Simulation summary

Calculations on gaseous BMe2(OH2) (name: aquadimethylboron) with G0W0@ωB97X-D3(BJ)//ωB97X-D3(BJ) (remark: not checked against measurements) yield a binding energy of occupied level 1 (counted from the highest, with levels of like energy grouped) of 6.1 eV, a binding energy of occupied level 2 (counted from the highest, with levels of like energy grouped) of 11.0 eV, a binding energy of occupied level 3 (counted from the highest, with levels of like energy grouped) of 12.4 eV, a binding energy of occupied level 4 (counted from the highest, with levels of like energy grouped) of 12.7 eV, a binding energy of occupied level 5 (counted from the highest, with levels of like energy grouped) of 13.2 eV and a binding energy of occupied level 6 (counted from the highest, with levels of like energy grouped) of 13.8 eV. With G0W0@ωB97X-D3(BJ)//ωB97X-D3(BJ), we obtain for gaseous BMe2(OPh) (name: dimethyl(phenoxy)borane) a binding energy of occupied level 1 (counted from the highest, with levels of like energy grouped) of 8.9 eV, a binding energy of occupied level 2 (counted from the highest, with levels of like energy grouped) of 9.4 eV, a binding energy of occupied level 3 (counted from the highest, with levels of like energy grouped) of 11.0 eV, a binding energy of occupied level 4 (counted from the highest, with levels of like energy grouped) of 11.6 eV, a binding energy of occupied level 5 (counted from the highest, with levels of like energy grouped) of 12.7 eV and a binding energy of occupied level 6 (counted from the highest, with levels of like energy grouped) of 12.9 eV. Calculations on gaseous GaI (name: gallium monoiodide) with G0W0@ωB97X-D3(BJ)//ωB97X-D3(BJ) yield a binding energy of occupied level 1 (counted from the highest, with levels of like energy grouped) of 9.1 eV. Calculations on gaseous norbornadiene (name: bicyclo[2.2.1]hepta-2,5-diene) with G0W0@ωB97X-D3(BJ)//ωB97X-D3(BJ) yield a binding energy of occupied level 1 (counted from the highest, with levels of like energy grouped) of 8.7 eV, a binding energy of occupied level 2 (counted from the highest, with levels of like energy grouped) of 9.6 eV, a binding energy of occupied level 3 (counted from the highest, with levels of like energy grouped) of 11.8 eV, a binding energy of occupied level 4 (counted from the highest, with levels of like energy grouped) of 12.4 eV, a binding energy of occupied level 5 (counted from the highest, with levels of like energy grouped) of 13.0 eV and a binding energy of occupied level 6 (counted from the highest, with levels of like energy grouped) of 13.4 eV.